First-principles data

cubic barium titanium tin oxide Ba2TiSnO6 (#225) by MS2 → volume 13.4 Å³/atom
triclinic MoW2TeO12 (#1) by GGA-PBEsol → volume 13.3 Å³/atom
Ga4AlBi5 (Cm), Ge substituting for Ga (site 1 of 2), 1 in 12 by AM05 → density of states within about 0.4 eV of the Fermi level 0.126 states/eV per atom
hexagonal lanthanum copper germanide LaCuGe (#194), (11-20) surface plane, t_film = 6.4 Å by GGA-PBEsol → density of states within about 0.2 eV of the Fermi level 0.857 states/eV per atom
orthorhombic PbSn3SSe2Te (#47) by HSE06 hybrid DFT (remark: doubtful: it includes the strain energy of another functional's geometry) → energy of mixing from Pb4SSe2Te and Sn4SSe2Te in the Pmmm structure 1.663 meV/atom
tetragonal cobalt boride Co2B (#140), (101) surface plane, t_film = 8.1 Å by PET-OMat-S (machine-learned potential) → surface energy 2.67 J/m2
monoclinic ordered Ta0.5Nb1.5O5 (#6) by MACE-MPA-0 (machine-learned potential) → energy of mixing from Ta2O5 and Nb2O5 in the Pbam structure 0.289 meV/atom
cubic Ta2NbIr intermetallic (#225), point defect Ir_Nb⁰, supercell size: 32 atoms by GGA-PBEsol → density of states within about 0.4 eV of the Fermi level 0.667 states/eV per atom
hexagonal zirconium tantalum nitride ZrTaN2 (#187), point defect Ti_Zr, substitution level 1/9 by PET-MAD-S 1.6 (machine-learned potential) → substitution energy 0.13 eV
In (I4/mmm), (100) surface, 3.8 Å film by r2SCAN meta-GGA → mean distance to the nearest neighbour 3.132 Å, distance between the film's outermost nuclei 1.712 Å, shortest distance between two atoms 3.132 Å
Ga3In3SeS2Te3, sheet by PBEsol+D3(BJ) (remark: doubtful) → ionization energy 4.62 eV
LaAlO3 (Imma), Ce substituting for La, 25% Ce by PBEsol+D3(BJ) → net spin moment of the cell 1 μB, largest spin moment on one atom 0.918 μB
MoSTe (Cm), sheet, 1 layer by PBE0@PBE → theoretical band gap 2.51 eV
cubic iridium silicide IrSi2 (#225) by vdW-DF-C09 → density of states within about 0.2 eV of the Fermi level 0.342 states/eV per atom, mean Fermi velocity 8.171 10⁵ m/s
monoclinic tin platinum sulfide SnPtS4 (#10), sheet, N = 2 layers by DFT-LDA → ionization energy 6.27 eV
cubic LiIn intermetallic (#221), (110) surface plane, t_film = 4.7 Å by r2SCAN meta-GGA → surface energy 0.45 J/m2